Computed values

[DFT (r2SCAN)] Pr2Pd2Cd (P4/mbm): nearest neighbours (Pd–Pd) = 2.80 Å, nearest neighbours (Pr–Pd) = 2.95 Å, nearest neighbours (Pd–Cd) = 3.08 Å
[DFT (r2SCAN)] Mo3As7 (Im-3m): nearest neighbours (As–As) = 2.49 Å, nearest neighbours (Mo–As) = 2.59 Å